Calculated properties

rhombohedral Cs2Li7Sb3 (space group R3m, no. 160) was studied in r2SCAN+rVV10, where its compression modulus equals 13 GPa.
Within HSE06 hybrid DFT, rhombohedral KMn15S15Cl (space group R3m, no. 160) is found to have a D_calc of 3.91 g/cc.
Within r2SCAN meta-GGA, trigonal Sc3In2N2 (space group P-3m1, no. 164) is found to have a computed bandgap of 0.00 eV.
Within r2SCAN meta-GGA, the (114) surface of SrCa4O4(O2) (space group I4/mmm) is found to have an E_surf of 0.89 J/m2.
Within r2SCAN meta-GGA, Sr2Y2HfCO2N2 (space group I4/mmm) is found to have a volume of 15.1 Å³/atom.
Within r2SCAN+rVV10, triclinic PdInTe4 (space group P-1, no. 2) is found to have a volume of 27.4 Å³/atom.
Within DFT-LDA, monoclinic LuWN3 (space group C2/c, no. 15) is found to have a volume of 14.2 Å³/atom.
Within r2SCAN+rVV10, triclinic HgCd4ZnTe2Se4 (space group P1, no. 1) is found to have a formation enthalpy of -0.58 eV/atom.
Within r2SCAN meta-GGA, tetragonal Sr15B4N14 (space group P4, no. 75) is found to have a modulus of rigidity (G) of 16 GPa and a Young's modulus (Y) of 44 GPa.
Within r2SCAN meta-GGA, the (110) surface of FeSi-type RuSi (space group P213) is found to have an E_surf of 2.38 J/m2.
Cu on Ba's site in Ba2ZnS3 (space group Pnma) was studied in r2SCAN, against HSE06's band edges, where its Cu acceptor ionization energy equals 1.34 eV and its deepest defect level measured from the nearest band edge equals 1.34 eV.
monoclinic InSbO2F4 (space group P21/c, no. 14) was studied in HSE06 hybrid DFT, where its computed bandgap equals 3.57 eV.
tetragonal Na2BaGeTe4 (space group I-42m, no. 121) was studied in DFT (PBEsol), where its D_calc equals 4.64 g/cc and its energy relative to competing phases equals 33 meV/atom.
Within HSE06 with spin-orbit coupling where it matters, at 300 K, orthorhombic Ga3AlN4 (space group Pmn21, no. 31) (carriers: holes) is found to have a density of states effective mass of holes calculated with the HSE06 hybrid functional of 2.23 mₑ.
monoclinic La2Ce4O11 (space group C2/m, no. 12) was studied in r2SCAN meta-GGA, where its modulus of rigidity (G) equals 66 GPa and its Young's modulus (Y) equals 174 GPa.
Within r2SCAN+U, Ti3O5 (space group C2/m) is found to have a maximum atomic magnetic moment μ_max of 0.59 μ_B, a μ0M of 0.00 T and an energy by which FM order is favored over the best competing order of -65 meV per magnetic atom.
Within r2SCAN meta-GGA, Li11Mg2Ga5Al6O24 (space group C2/m) is found to have a compression modulus of 151 GPa.
orthorhombic Y2PtSi6 (space group Cmce, no. 64) was studied in r2SCAN meta-GGA, where its modulus of rigidity (G) equals 83 GPa and its Young's modulus (Y) equals 202 GPa.
Within HSE06 hybrid DFT, monoclinic Pr3NiTe (space group P21/m, no. 11) (remark: 4f levels left out) is found to have a computed bandgap of 0.00 eV.
cubic Ag6(SO4)(SeO4)F2 (space group F-43m, no. 216) was studied in r2SCAN+rVV10, where its volume equals 14.0 Å³/atom.
Within r2SCAN meta-GGA, monoclinic WMn4Sn4 (space group C2/m, no. 12) is found to have a formation enthalpy of 0.11 eV/atom.
Within r2SCAN meta-GGA, monoclinic Y2PdGa (space group P21/m, no. 11) is found to have a D_calc of 6.38 g/cc, an energy relative to competing phases of 44 meV/atom, a cohesive energy per atom of 4.60 eV/atom and a total density of states (TDOS) at EF of 0.60 per eV per atom.
Lu6Sc5BO18 (space group Cm) was studied in a learned potential, on a structure that the potential relaxed and DFT didn't, where its volume of the MLFF-optimized structure without DFT optimization equals 12.34 Å³/atom, its formation energy from a machine-learning potential on its own relaxed structure without DFT relaxation equals -3.750 eV/atom and its MLP-predicted formation energy with respect to competing phases for a structure relaxed by the MLP only, without DFT equals 157 meV/atom.
Within r2SCAN meta-GGA, hexagonal Pt2TlIn (space group P-6m2, no. 187) is found to have a volume of 21.0 Å³/atom.
orthorhombic SrTaOF5 (space group Pmmn, no. 59) was studied in r2SCAN meta-GGA, where its compression modulus equals 65 GPa.
NiBi (space group Cmcm) was studied in DFT (PBEsol), where its volume equals 18.3 Å³/atom.
Within r2SCAN+rVV10, the (10-2) surface of CsLa4InTe4 (space group P2/m) is found to have an E_surf of 0.54 J/m2.
Pd2PtAl6 (space group P3m1) was studied in r2SCAN meta-GGA, where its formation enthalpy equals -0.70 eV/atom.
CsBiO2 (space group C2/c) was studied in r2SCAN meta-GGA, where its volume equals 24.6 Å³/atom.
Within a fit to the RPA's screening (on r2SCAN's bands), monoclinic TlTiS4 (space group P21/c, no. 14) is found to have a screening parameter of 1.23 Å⁻¹.
Within r2SCAN+rVV10, Ba2PdTiO6 (space group Fm-3m) is found to have a formation enthalpy of -2.58 eV/atom.
Within r2SCAN+rVV10, SrCaZn3Se5 (space group P213) is found to have a net spin moment of 0.00 Bohr magnetons per atom.